formula & space group & method & result \\
\hline
ZrTi$_5$N$_6$ (zirconium titanium nitride) & No. 12 & DFT-PBEsol & density of states within about 0.4 eV of the Fermi level 0.408 states/eV per atom \\
VNbO$_4$ (vanadium niobium oxide) & No. 14 & DFT-r2SCAN & density of states within about 0.4 eV of the Fermi level 0.238 states/eV per atom; spin polarisation near the Fermi level 87.16 %; largest spin moment on one atom 1.415 μB \\
intermetallic CaTaCo$_5$Ni$_5$ & No. 35 & DFT-PBE & density of states within about 0.4 eV of the Fermi level 1.267 states/eV per atom; spin polarisation near the Fermi level -44.07 %; largest spin moment on one atom 1.451 μB \\
HfMoSi (hafnium molybdenum silicide) & No. 62 & DFT-PBE & density of states within about 0.4 eV of the Fermi level 0.432 states/eV per atom \\